Calculated properties

KNa2POS3 (Cm) / DFT-LDA / electron effective mass 1.11 m₀
CaPb₂SnTe₄ (P2/m) / r²SCAN (remark: doubtful) / electron effective mass 0.14 m₀
Mg₃HfZr₂Ir₃Al₃ (Imm2) / r2SCAN+D3(BJ)-ATM (remark: doubtful) / electron effective mass 1.27 m₀
CsMgSb (P4/nmm) / mBEEF / electron effective mass 0.30 m₀
In₅NP₄ (I4̄) / r²SCAN / electron effective mass 0.05 m₀
Na3LiCl4 (Imm2) / GGA-PBEsol / electron effective mass 0.47 m₀
AgRb₂GaF₆ (P3̄m1) / DFT-LDA / electron effective mass 0.60 m₀
La₄Ti₄SiGeO₁₈ (Cm) / GGA-PBEsol (remark: doubtful) / electron effective mass 2.16 m₀
Rb₂HgSe (Fm3̄m) / vdW-DF2 / electron effective mass 0.42 m₀
Ba₂MgSeO₆ (Fm3̄m) / GGA-PBEsol / electron effective mass 0.28 m₀
Ag4Zn2SnGeS8 (P1) / r²SCAN / electron effective mass 0.18 m₀
NaAgSe (Cmme) / TASK / electron effective mass 0.50 m₀
Cs₂LiAlCl₆ (Fm3̄m) / r²SCAN / electron effective mass 0.52 m₀
CdIn₂S₄ (I4̄) / DFT-LDA / electron effective mass 0.16 m₀ [experimental value: CdIn2S4 (Fd-3m): electron mass 0.3 m_e (density-of-states, Seebeck effect)]
BSbO₄ (F4̄3m) / WC / electron effective mass 0.50 m₀
Ga₂STe₂ (I4₁md) / r²SCAN / electron effective mass 0.43 m₀
Al₃PO₇ (R3m) / r2SCAN+D4 / electron effective mass 0.44 m₀
Ga₃AlBAs₅ (R3m) / HSE / electron effective mass 0.12 m₀
CaLaSbTe (R3m) / DFT-LDA (remark: doubtful: the gap is so narrow that the bands may be inverted) / electron effective mass 0.25 m₀
In₅P₂Sb₃ (I4̄m2) / TASK / electron effective mass 0.04 m₀
SnZnSe₂ (R3m) / rVV10 (remark: doubtful) / electron effective mass 0.23 m₀
SrCa₅Se₆ (C2/m) / MS-B86bl (remark: doubtful) / electron effective mass 0.41 m₀
RbNaTe (P4/nmm) / PBEsol+D3(BJ)+SOC / electron effective mass 0.21 m₀
ZnCd₃SSeTe₂ (Cm) / GGA-PBEsol / electron effective mass 0.06 m₀
Ba2Ga4SeS3Te4 (Pm) / PBEsol+D3(BJ) / electron effective mass 0.40 m₀
LuScS₂BrCl (Pmm2) / rVV10 / electron effective mass 1.59 m₀
ZnGeN₂ (R3̄m) / r²SCAN / electron effective mass 0.36 m₀
Ca₃SrTa₂O₉ (P6₃/m) / r2SCAN+D3(BJ) / electron effective mass 2.02 m₀
YInO₃ (Cm) / GGA-PBEsol / electron effective mass 0.32 m₀
LaYCN2O2 (P3m1) / r²SCAN (remark: doubtful) / electron effective mass 0.92 m₀
MgCdZn3S5 (R3m) / DFT-LDA / electron effective mass 0.16 m₀
BeGa₂Te₃Se (P1) / OFR2 (remark: doubtful) / electron effective mass 0.45 m₀